Calculated properties

The (100) surface of W5Mo (space group C2/m) (9.5 Å film) was studied in DFT-PBEsol (remark: doubtful: this method may have relaxed the cell to another structure than the given one), where its γ<sub>surf</sub> equals 4.34 J/m^2.
Within DFT-HSE06, ordered Rb<sub>0.75</sub>K<sub>0.25</sub>CO (space group Amm2, orthorhombic) is found to have a ΔH<sub>f</sub> of -0.85 eV atom⁻¹.
Within DFT (LDA), a neutral missing As atom (site 3 of 6) in Al<sub>6</sub>As<sub>6</sub>GaSb (space group Cm, monoclinic) (calculated in a cell of 42 atoms) (remark: doubtful) is found to have a net magnetic moment of the simulation cell (spin only) of 0.500 μB and a maximum atom-resolved spin moment of 0.038 μB.
The (110) surface plane of AlCuPdZn (space group P4mm, tetragonal) (thickness t = 12.9 Å) was studied in DFT-r2SCAN, where its calculated E<sub>gap</sub> equals 0.00 eV.
Al<sub>3</sub>As<sub>2</sub>PS<sub>3</sub>Zn<sub>3</sub> (space group Cm, monoclinic) was studied in DFT (LDA), where its ΔH<sub>f</sub> equals -0.71 eV atom⁻¹.
Within DFT-PBEsol, Ir-site Cu in IrSnY (space group Pnma, orthorhombic) (1/8 substitution) is found to have a DOS within ~0.4 eV of E<sub>F</sub> of 0.562 states/eV per atom.
Within r²SCAN+rVV10, the (11-20) surface of BaNiCu2 (space group R-3m) (6.2 Å film) is found to have a work function of 3.14 eV.
Within r²SCAN+D3(BJ), a neutral Al vacancy (next to 4 S) in AlPS2Se2 (space group P222) (24-atom cell) is found to have a calculated largest gap near E<sub>F</sub> of 0.811 eV and a calculated gap between the highest occupied and lowest unoccupied levels of 0.811 eV.
Within DFT-PBEsol, Ag<sub>2</sub>SSe<sub>2</sub>Sn (space group Cmc2<sub>1</sub>, orthorhombic) is found to have a ΔH<sub>f</sub> of -0.20 eV atom⁻¹.
Within DFT-PBEsol, ordered InTe<sub>0.5</sub>S<sub>2.5</sub> (space group P1, triclinic) is found to have a static relative permittivity of 16.1.
Within DFT-r2SCAN, ordered Hf<sub>0.5</sub>Ti<sub>1.5</sub>Ga (space group Pmc2<sub>1</sub>, orthorhombic) is found to have a cell length a of 3.502 Å, a lattice constant b of 8.342 Å and a c of 7.143 Å.
Within HSE06+D3, a freestanding sheet of PtS<sub>2</sub>Se<sub>2</sub>Sn (space group C2/m, monoclinic) (2-layer) is found to have an E<sub>vac</sub> − E<sub>VBM</sub> of 6.23 eV.
Within GFN1-xTB (tight binding), anti-CdI2-type OTi<sub>2</sub> is found to have a DOS within ~0.4 eV of E<sub>F</sub> of 2.732 states/eV per atom.
The (110) surface plane of AsIn<sub>2</sub>N (space group Pmc2<sub>1</sub>, orthorhombic) (thickness t = 10.1 Å) was studied in r²SCAN+SOC (remark: doubtful: it includes the strain energy of another functional's geometry), where its γ<sub>surf</sub> equals 0.56 J/m^2.
Within DFT-HSE06, the (100) surface of KSnH (space group Ama2) (14.0 Å film) is found to have a calculated E<sub>gap</sub> of 0.33 eV.
Within DFT-HSE06, the (110) surface of YbCeSe3 (space group Cmcm, no. 63) (3.8 Å film) (remark: doubtful: this k-mesh is coarse for a metal) is found to have a CBM depth below vacuum of 4.65 eV.
Within PET-OMat-S (machine-learned potential), FeNi<sub>7</sub>Pd<sub>4</sub> (space group P2/m, monoclinic) is found to have a Voigt–Reuss–Hill shear modulus of 69.85 GPa, an isotropic Young's modulus in the Voigt–Reuss–Hill (VRH) scheme of 181.5 GPa, a maximum phonon frequency at Γ (simulation cell) of 261.4 cm⁻¹, an energy relative to the composition-weighted average of Fe<sub>5</sub>Ni<sub>7</sub> and Pd<sub>5</sub>Ni<sub>7</sub> in their Cmmm forms of -22.52 meV atom⁻¹, an isotropic Poisson ratio (VRH) of 0.300 and a longitudinal wave velocity of the polycrystalline aggregate of 4.968 km/s.
The (010) surface of Ni7In3 (space group C2/m) (7.6 Å film) was studied in DFT-PBEsol, where its DOS within ~0.2 eV of E<sub>F</sub> equals 1.069 states/eV per atom.
ordered W<sub>0.5</sub>Mo<sub>0.5</sub>S<sub>0.5</sub>Se<sub>1.5</sub> (space group P2<sub>1</sub>/m, monoclinic) was studied in MACE-MPA-0+D3(BJ) (machine-learned potential), where its bulk modulus B equals 58 GPa.
S substituting for O (4-fold site) in CaTiO3 (space group Imma) (1 in 24) was studied in r²SCANh, where its calculated largest gap near E<sub>F</sub> equals 2.918 eV and its calculated gap between the highest occupied and lowest unoccupied levels equals 2.918 eV. In experiments on undoped CaTiO3 (orthorhombic perovskite, Pnma), the band gap is 3.46 eV.
Within DFT-HSE06, Cu-site Zn in CuSbTe (space group Pnma, orthorhombic) (1/8 substitution) is found to have an energy of substitution of 0.19 eV.
Al<sub>2</sub>LaY (space group P4/mmm, tetragonal) was studied in DFT-PBEsol, where its atomic volume equals 24.5 Å³ per atom.
Within HISS, the (001) surface plane of BiCuO<sub>3</sub> (space group P2<sub>1</sub>/c, monoclinic) (thickness t = 8.4 Å) is found to have a calculated E<sub>gap</sub> of 2.42 eV.
Within DFT-HSE06, Br<sub>2</sub>Cl<sub>4</sub>Cs<sub>2</sub>Sn (space group I4/mmm, tetragonal) (remark: doubtful) is found to have a hole eff. mass (directional harmonic avg.) of 1.662 mₑ.